Simulation summary

amorphous In-Ga-Zn-O (In:Ga:Zn = 2:3:1), Ga atom (bonded to 4 O; 2.84 Å from the defect) at an O vacancy (charge 0; the missing O was bonded to 2 In and 1 Ga; nearest metals Ga at 1.5 Å, In at 1.7 Å, In at 2.5 Å, Ga at 2.8 Å and Zn at 3.1 Å) by LAK on r²SCAN geometries (remark: such values missed their lab check; a learned potential made the glass) → ⁷¹Ga quadrupole coupling constant (C_Q) -4.9 MHz
amorphous-phase Ga2O3, Ga atom (bonded to 5 O at 1.87 to 1.98 Å) (the higher in coupling of 2 such), undefected host, quenched structure no. 6 by r²SCAN with semicore states (remark: such values missed their lab check; a learned potential made the glass) → ⁷¹Ga quadrupole coupling constant (C_Q) 20.9 MHz
In-Ga-O in the amorphous phase (In:Ga at. ratio 1:2), Ga atom (bonded to 4 O at 1.79 to 1.93 Å), undefected host, quenched structure no. 3 by LAK on r²SCAN geometries (remark: such values missed their lab check; a learned potential made the glass) → ⁷¹Ga quadrupole coupling constant (C_Q) 30.8 MHz
Ga-Zn-O in the amorphous phase (Ga:Zn at. ratio 2:1), Ga atom (bonded to 4 O; 3.54 Å from the defect) at an O vacancy (charge 0; the missing O was bonded to 3 Ga; nearest metals Ga at 1.6 Å, Ga at 1.7 Å, Zn at 3.4 Å, Zn at 3.4 Å and Ga at 3.5 Å) by r2SCAN (remark: such values missed their lab check; a learned potential made the glass; includes a lasting rearrangement of the glass) → ⁷¹Ga quadrupole coupling constant (C_Q) 22.0 MHz, EFG tensor asymmetry 0.77
In-Ga-O in the amorphous phase (In:Ga at. ratio 1:5), Ga atom (bonded to 4 O; 2.52 Å from the defect) at interstitial H (charge +1; as a hydroxyl; nearest metals Ga at 2.5 Å, In at 2.6 Å, Ga at 2.6 Å, In at 2.6 Å and Ga at 2.7 Å) by r2SCAN (remark: such values missed their lab check; a learned potential made the glass) → ⁷¹Ga quadrupole coupling constant (C_Q) 22.1 MHz, EFG tensor asymmetry 0.23
Ga-Zn-O in the amorphous phase (Ga:Zn at. ratio 5:1), Ga atom (bonded to 4 O; 3.81 Å from the defect) at an O vacancy (charge 0; the missing O was bonded to 3 Ga; nearest metals Ga at 1.5 Å, Ga at 1.8 Å, Ga at 2.4 Å, Zn at 3.2 Å and Ga at 3.5 Å) by r2SCAN (remark: such values missed their lab check; a learned potential made the glass) → ⁷¹Ga quadrupole coupling constant (C_Q) -19.4 MHz, EFG tensor asymmetry 0.13
amorphous In-Ga-Zn-O (In:Ga:Zn = 1:4:1), Ga atom (bonded to 5 O at 1.86 to 2.06 Å), undefected host, quenched structure no. 6 by r²SCAN with semicore states (remark: such values missed their lab check; a learned potential made the glass) → ⁷¹Ga quadrupole coupling constant (C_Q) -16.7 MHz
Ga-Zn-O in the amorphous phase (Ga:Zn at. ratio 1:1), Ga atom (bonded to 6 O; to 5 O without the defect; 3.91 Å from the defect) at an O vacancy (charge +2; the missing O was bonded to 4 Zn; nearest metals Zn at 2.3 Å, Zn at 2.5 Å, Zn at 2.7 Å, Zn at 2.7 Å and Ga at 3.3 Å) by HSE06 on r²SCAN geometries (remark: such values missed their lab check; a learned potential made the glass) → ⁷¹Ga quadrupole coupling constant (C_Q) -28.1 MHz